Simulation summary

r²SCAN gives a Ba3ZnAl4(120) slab (space group Pmmn) a work function of 1.8 eV. r²SCAN predicts that a Sc5SbTe4(310) slab (space group I4/m) has a work function of 3.2 eV. r²SCAN predicts that a PrScSi(001) slab (space group I4/mmm) has a work function of 2.4 eV. r²SCAN gives a GdRh(110) slab (space group Pm-3m) a work function of 3.5 eV. r2SCAN+rVV10 predicts that a Ba2RhAu(0001) slab (space group P6_3/mmc) has a work function of 2.6 eV. r²SCAN predicts that the (01-12) surface of Sc3Cu2Ga (space group P-3m1) has a work function of 3.3 eV. r²SCAN gives the (310) surface of Cr3Rh7 (space group C2/m) a work function of 4.5 eV. r²SCAN gives a Zr3Rh5(221) slab (space group Cmcm) a work function of 4.1 eV. r²SCAN predicts that a ZrTi3N(010) slab (space group Cmcm) has a work function of 3.4 eV. r2SCAN+rVV10 gives the (21-30) face of kotulskite (PdTe) (space group P6_3/mmc) a work function of 4.9 eV. r²SCAN predicts that a Sc5SiTe5(010) slab (space group C2/m) has a work function of 4.0 eV. r²SCAN predicts that a Li4Ti2O5(100) slab (space group Cmmm) has a work function of 1.6 eV. r2SCAN+rVV10 gives a Zr4N(010) slab (space group Cmce) a work function of 3.5 eV. PBEsol gives the (30-31) surface of Co3InSn2 (space group P6/mmm) a work function of 4.5 eV. r²SCAN gives a La3Ta2N6(103) slab (space group I4/mmm) a work function of 2.9 eV. r²SCAN predicts that a Mn3Si(221) slab (space group Pm-3n) has a work function of 4.2 eV. r²SCAN predicts that a Fe5Ir(101) slab (space group Cmmm) has a work function of 4.0 eV. r2SCAN+rVV10 gives a Zr3N2(11-23) slab (space group R-3c) a work function of 3.7 eV. r²SCAN predicts that a ZrNi4Pt(110) slab (space group F-43m) has a work function of 4.2 eV. r²SCAN predicts that a Sc6OsBi2(10-10) slab (space group P-62m) has a work function of 3.2 eV. r²SCAN gives the (110) surface of MnFe5Al6 (space group P4/mmm) a work function of 4.5 eV. r²SCAN predicts that an Ag2Au2In(22-1) slab (space group C2/c) has a work function of 4.5 eV. r2SCAN+rVV10 gives the (010) surface of Cu2InS3 (space group Cc) a work function of 5.7 eV. r²SCAN gives a LaGa2H2(01-11) slab (space group P-3m1) a work function of 3.8 eV.